{"formula": "alpha-quartz SiO₂", "sg": "P3₂21, no. 154", "case": "Ga-for-Si substitution next to a P-for-Si substitution, ground-state configuration in each charge state", "xc": "DFT-r2SCAN", "remark": "not checked against measurements", "algebraically smallest eigenvalue of Pij, the elastic dipole tensor, in the 0 charge state (positive if the crystal expands) [eV]": -2.7, "middle principal value of the elastic dipole tensor Pij at q = 0 (positive = expands the crystal) [eV]": -0.3, "maximum eigenvalue of the elastic dipole tensor Pij for q = 0 (positive = expansive) [eV]": 3.9}
{"formula": "ferroelectric orthorhombic HfO₂", "case": "N-for-O substitution, oxygen site having 4 hafnium neighbours, mean distance 2.18 Å, excess of spin-up over spin-down worth 0 μB at charge +5 and 1 μB at charge +4, charge +5 relaxed to a metastable form", "xc": "HISS", "remark": "it has rearranged away from the named sites; one charge is never the lowest (negative U); an unsure charge correction; a lower structure may be missing; the host itself traps this carrier about as well; this method missed its lab check", "ε(4+/5+) − Ev [eV]": 0.53, "Ec − ε(4+/5+) [eV]": 6.44}